Calculated properties

With DFT (r2SCAN), we obtain for Ag3PuCl2F6 (space group P-1, triclinic) a NN Pu–F separation of 2.14 Å, a NN Ag–F separation of 2.34 Å and a NN Ag–Cl separation of 2.47 Å.
Calculations on Hg3Po2Br2 (space group I213, cubic) with r2SCAN+rVV10 yield a NN Hg–Po separation of 2.79 Å and a NN Hg–Br separation of 3.10 Å.
Calculations on Ni3Rh2Te8 (space group C2/m, monoclinic) with DFT (r2SCAN) yield a NN Ni–Te separation of 2.58 Å and a NN Rh–Te separation of 2.60 Å.
Calculations on CrNi2Pd (space group P4/mmm, tetragonal) with DFT (r2SCAN) yield a NN Cr–Ni separation of 2.54 Å and a distance between nearest palladium atoms of 2.59 Å.
Calculations on Ba4Pt2Ga3 (space group C2/m, monoclinic) with DFT (r2SCAN) yield a NN Pt–Ga separation of 2.57 Å, a NN Ba–Pt separation of 3.24 Å and a NN Ba–Ga separation of 3.38 Å.
With r2SCAN+U+rVV10, we obtain for MgCoBr4 (space group C2/m, monoclinic) a NN Co–Br separation of 2.61 Å and a NN Mg–Br separation of 2.66 Å.
With r2SCAN+U, we obtain for NiMn3Cl8 (space group C222) a NN Ni–Cl separation of 2.40 Å and a NN Mn–Cl separation of 2.52 Å.
With DFT (r2SCAN), we obtain for PdSnTe (space group Pca21, orthorhombic) a NN Pd–Sn separation of 2.69 Å and a NN Pd–Te separation of 2.73 Å.
Calculations on CuMnAu2O6 (space group C2/c, monoclinic) with r2SCAN+U yield a NN Cu–O separation of 1.84 Å, a NN Mn–O separation of 1.91 Å and a NN Au–O separation of 1.93 Å.
With r2SCAN+rVV10, we obtain for FrP15 (space group P-1, triclinic) a distance between nearest phosphorus atoms of 2.14 Å and a NN Fr–P separation of 3.67 Å.
Calculations on PbAcAgS3 (space group P21/m, monoclinic) with r2SCAN+rVV10 yield a NN Ag–S separation of 2.59 Å, a NN Pb–S separation of 2.82 Å and a NN Ac–S separation of 3.03 Å.
Calculations on V4GeC2S (space group P-6m2, hexagonal) with DFT (r2SCAN) yield a NN V–C separation of 2.03 Å, a NN V–S separation of 2.41 Å and a NN V–Ge separation of 2.63 Å.